With HSE06 ΔSCF on r2SCAN+rVV10 geometries, we obtain for a surface Ge atom (bonded to 3 Si, and to C of the adsorbate; 0.5 Å below the adsorbate-free surface's top heavy atom) beside intact adsorbed hexafluoroacetylacetone (enol) on adsorbate-free (100) surface of Si$_{0.5}$Ge$_{0.5}$ with p(2×2)-ordered tilted dimers (adsorbate coverage of 0.82 per nm²) (remark: its lab check passed, but had no case like this; one random arrangement of the alloy; a 3p hole stands in for the 3d one) a BE(Ge 3d5/2) relative to E$_{vac}$ of the surface prior to adsorption (single-line experimental calibration) of 34.24 eV and a Ge 3d5/2 core-level shift with respect to the substrate line of 0.30 eV.